DFT results

ωB97M-V/SMD//B3LYP-D4 with no outer waters predicts that the [Ti(NO₃)(H₂O)₅]²⁺ complex in water (pentagonal bipyramidal, doublet, ligand bound by 2 O; ligand, in any protonation state: nitrate) has a WBI between Ti and the ligand's donor O of 0.34, a minimum titanium–water Wiberg bond index of 0.35 and a WBI_max(Ti–OH₂) of 0.40.